Calculated properties

With HSE06 hybrid DFT, we obtain for Mn at the Ge position in rutile GeO2 (charge -1, spin 2, about D2h symmetry, nucleus: Ge with 6 O at 1.81 to 1.92 Å, 3.45 Å from the atom with the most spin, mean of 4 alike) (remark: the isotropic part lacks core polarization) an isotropic ⁷³Ge hyperfine coupling a of -1.87 MHz and an axial ⁷³Ge hyperfine coupling b (A∥ = a + 2b) of -0.10 MHz.